## Cu(100) (clean surface), reaction aniline → NHPh* + H* (by N-H scission), 1.01 nm² supercell
r2SCAN+rVV10 results
qB(reacting Cu, TS) from Bader charge analysis: 0.10 e
qB(reacting N, TS) from Bader charge analysis: -1.10 e
qB(reacting H, TS) from Bader charge analysis: -0.05 e